Computed values

## YSI (space group Pmmn, #59)
r2SCAN+rVV10 results
d$_{NN}$(Y–S): 2.71 angstrom
d$_{NN}$(Y–I): 3.03 angstrom